Simulation summary

L12 HfRh$_{3}$, Mo at the Hf position ($\mathrm{Mo_{Hf}}$), substitution level 1/8 / PBEsol / electronic DOS in a window of about ±0.4 eV centered on the Fermi energy: 0.834 states/eV per atom
monoclinic C1 Ge2 Si4 (Cm, monoclinic) / LDA / electronic DOS in a window of about ±0.4 eV centered on the Fermi energy: 0.071 states/eV per atom
Hf5Si3N (P63/mcm), Ti substituting for Hf (8-fold site), 1 in 20 / PBE / electronic DOS in a window of about ±0.4 eV centered on the Fermi energy: 0.385 states/eV per atom
Li2RhPtGa4 (R-3m), Pd substituting for Rh, under +2% of biaxial strain in the (0001) plane ({111} on the underlying cubic axes), 14.3% Pd / rev-vdW-DF2 / electronic DOS in a window of about ±0.4 eV centered on the Fermi energy: 0.326 states/eV per atom
cubic C1 Ti2 (Fd$\bar{3}$m, cubic), neutral C self-interstitial ($\mathrm{C_{i}}$), simulation box of 24 atoms / PBEsol / electronic DOS in a window of about ±0.4 eV centered on the Fermi energy: 0.513 states/eV per atom
InGaTe2 (P4/mmm) / PBEsol / electronic DOS in a window of about ±0.4 eV centered on the Fermi energy: 0.398 states/eV per atom
rhombohedral As1 In2 N1 (R3m, rhombohedral), at a (0001) biaxial strain of -2%, indices referred to the ordered structure's axes / PBE / electronic DOS in a window of about ±0.4 eV centered on the Fermi energy: 0.210 states/eV per atom
trigonal Hf1 N2 Nb1 (P$\bar{3}$m1, trigonal) / PBEsol / electronic DOS in a window of about ±0.4 eV centered on the Fermi energy: 0.266 states/eV per atom